DFT results

- orthorhombic B2TiV (space group Amm2): r²SCAN formation energy per atom -0.89 eV atom⁻¹
- monoclinic MgO4Te (space group P2_1/c): HSE06 theoretical minimum direct energy gap 3.30 eV
- cubic InRhSc4 (space group F-43m): PBEsol volume per atom 21.1 A^3/atom
- tetragonal In2SnTe (space group I-42d): G0W0@r2SCAN G0W0 onset of fast impact ionisation for electrons 4.22 eV, theoretical G0W0 band gap used for the impact ionization rates 0.23 eV, fast impact ionisation onset E_onset for holes (G₀W₀) 3.3 eV, one-shot GW lifetime of electrons 15 eV above the bottom of the conduction band 0.45 fs
- tetragonal CuRh4Sc3 (space group P4/mmm): r²SCAN magnetization M 0.00 μB/atom
- tetragonal Ca2PrZn (116) (space group I4/mmm): r2SCAN+rVV10 surface energy σ 0.87 J/m^2
- monoclinic BHf4N2 (space group C2/m): r²SCAN G 124 GPa, Young's modulus 305 GPa
- Sc3MgAg4 (space group P4/mmm): Meep, on r2SCAN polarization extinction ratio (PER) of the wire grid at 248 nm 22.1 dB, wire grid polarizer transmission (248 nm) 44 %
- Gd2S3-type O3Y2 (space group Pnma): r²SCAN ρ_calc 5.86 g/cm3, formation energy ΔEcp relative to the most competing phases 101 meV per atom, cohesive energy per atom 7.12 eV atom⁻¹; vs experiment: O3Y2 (Ia-3): density = 5.01 g/cm³ (298 K); O3Y2 (cubic, Ia-3): cohesive energy = 7.2726 eV per atom (0 K)
- BaSrZnWO6 (space group I-4): r²SCAN formation energy per atom -2.70 eV atom⁻¹
- orthorhombic Hg2Te3Zn (space group Imm2), temperature: 300, grain: 50: r²SCAN lattice thermal conductivity along the c axis at 300 K (BTE, r2SCAN) 0.91 W m-1 K-1, r2SCAN lattice thermal conductivity for 50 nm grains normalized to the bulk value at 300 K 54.3 %
- MgMnO4 (space group Cmcm): r²SCAN highest magnetic moment on any atom 0.84 Bohr magnetons, magnetization 0.16 T, absolute DOS spin polarization at EF 100 %, FM stabilisation energy against the most favourable competing order 27 meV per magnetic atom
- AgAlSnS4 (space group I-4): the Bethe-Salpeter equation for an X-ray absorption spectrum (on r2SCAN's bands) X-ray absorption cross section at the first maximum of the sulfur K edge from the Bethe–Salpeter equation 0.21 Mb
- triclinic P2PtSi3 (space group P1): Boltzmann equation in r2SCAN wave-like tunneling fraction of the lattice thermal conductivity at 300 K from the Boltzmann transport equation with r2SCAN 0.20 %, ratio of largest to smallest principal lattice thermal conductivity at 300 K from the phonon Boltzmann equation at the r²SCAN level 1.19, lowest principal lattice thermal conductivity at 300 K from the phonon Boltzmann equation with r2SCAN force constants 25.40 W m-1 K-1, mean phonon Γ/ω at 300 K (r2SCAN BTE) 0.34 %, isotropic average of the lattice thermal conductivity at 300 K at the r2SCAN level 28.24 W m-1 K-1
- trigonal BiSiTe3 (space group P-31m): perturbation theory (r2SCAN) ε∞ used in AMSET 13.2
- tetragonal AgAl3As2Te2 (space group P-4m2): r²SCAN ρ_calc 4.64 g/cm3, formation energy ΔEcp relative to the most competing phases 34 meV per atom, cohesive energy per atom 3.49 eV atom⁻¹
- cubic GaRhSc2 (space group Fm-3m): r²SCAN G 43 GPa, Young's modulus 114 GPa
- rhombohedral AgGaO4Si (space group R3c): r2SCAN, for one domain at 0 K magnitude of the longitudinal piezoelectric coefficient d33 along c 5.9 pC/N
- Sc3Se3S (space group Cm): a learned potential, harmonic, on a structure that the potential relaxed and DFT didn't minimum optical mode frequency at Γ from a machine-learning force field (MLFF, imaginary modes negative) 101 cm^-1, ML-potential frequency of the top Gamma-point phonon excluding the LO shift 319 cm^-1, phonon ω_min over cell-doubling q (ML potential, < 0 if imaginary) 56 cm^-1, largest imaginary phonon frequency from a machine-learning potential (given as negative, 0 if none) 0 cm^-1, MLIP maximum phonon frequency 323 cm^-1, mean phonon frequency ⟨ω⟩ (MLIP) 189 cm^-1
- tetragonal Ca2Ga2H2O8Si (space group I-42m), temperature: 300, mass of: H, mass: 4.0: Boltzmann equation in the hybrid HSE06, with H's mass set to 4 mean relative phonon linewidth at 300 K (BTE, HSE06, one element's mass changed) 42.59 %
- rhombohedral Ag5Pd3 (space group R-3m): r2SCAN+rVV10 formation energy per atom -0.07 eV atom⁻¹
- orthorhombic Ga2GeN4Zn (space group Pmn2_1), carriers: electrons: PBEsol, with the gap widened to HSE06's ion-clamped dielectric constant (Eg increased to the HSE06 value) 5.2, total (electronic + ionic) dielectric constant with the gap shifted to that of HSE06 9.9
- rhombohedral Hg5SeTe4 (space group R3m): Boltzmann equation in r2SCAN+rVV10 mean phonon Γ/ω at 300 K (r2SCAN BTE) 14.65 %
- zinc-blende CdS (space group F-43m): strained cells' levels (r2SCAN, without spin-orbit coupling) electron deformation potential 3.9 eV